Calculated properties

1. cubic Ba2SrRhSe6 [Fm-3m, No. 225]: LAK density of electronic states g(E) within roughly 0.2 eV on either side of the Fermi level 0.910 states/eV per atom, electron spin polarization in an energy window around EF -67.64 %, largest atomic spin magnetic moment 0.377 μB
2. CH3SiNO [Pnma]: rVV10 lowest optical-branch frequency at the BZ center (negative for an imaginary mode) 48.96 cm⁻¹
3. tetragonal InRhCo2C [P4/mmm, No. 123], cell parameters taken from MgRhCo2C: PBEsol+SOC magnetic moment 0.00 μB per atom
4. orthorhombic Ag6Pd2Sn3Sb [Pmm2, No. 25]: DFT (LDA) (remark: doubtful: it includes the strain energy of another functional's geometry) formation energy 0.13 eV atom⁻¹
5. tetragonal CaAgTeF [P4/nmm, No. 129], uniaxially strained by -0.5% along [001]: DD-r²SCANH calculated Eg 2.57 eV
6. triclinic C26H17F2NO4 [P-1, No. 2], under 6 GPa pressure: HSE06+D3(BJ) (remark: doubtful: the cell isn't fully relaxed) calculated smallest valence-to-conduction band gap at the same k-point 3.531 eV
7. monoclinic SnPbGe2 [Cc, No. 9]: SevenNet-0 (machine-learned potential) polycrystalline shear modulus in the Voigt-Reuss-Hill approximation 9.64 GPa, E_VRH 26.88 GPa, largest normal-mode wavenumber at the simulation cell's Brillouin-zone center 192.4 cm⁻¹, ΔE vs. Pmc21 order 8.235 meV/atom, Poisson's ratio (Voigt–Reuss–Hill average) 0.394, aggregate compressional wave velocity VP 3.001 km s⁻¹
8. Au4In3Sb [Cmmm]: DFT-r2SCAN formation energy -0.16 eV atom⁻¹
9. Ta4V2Ge5 [Ibam]: r²SCAN+rVV10 density of electronic states g(E) within roughly 0.4 eV on either side of the Fermi level 0.543 states/eV per atom
10. cubic ErZrCo2 [Fm-3m, No. 225]: DFT-HSE06 density of electronic states g(E) within roughly 0.2 eV on either side of the Fermi level 0.358 states/eV per atom, electron spin polarization in an energy window around EF 35.40 %, largest atomic spin magnetic moment 2.751 μB
11. Ru4CoIr7 [C2], -1.2% uniaxial strain along [010]: DFT-PBEsol density of electronic states g(E) within roughly 0.4 eV on either side of the Fermi level 0.965 states/eV per atom, strain energy Es 3.810 meV/atom, uniaxial stress σ (positive in tension) -7.738 GPa
12. CoAu5 [Cmmm]: PET-OMat-S (machine-learned potential) (remark: not the ground state) polycrystalline shear modulus in the Voigt-Reuss-Hill approximation 18.52 GPa, E_VRH 53.09 GPa, Poisson's ratio (Voigt–Reuss–Hill average) 0.433, aggregate compressional wave velocity VP 3.049 km s⁻¹, polycrystalline shear wave velocity 1.044 km s⁻¹, Debye temperature derived from elastic moduli 137.5 K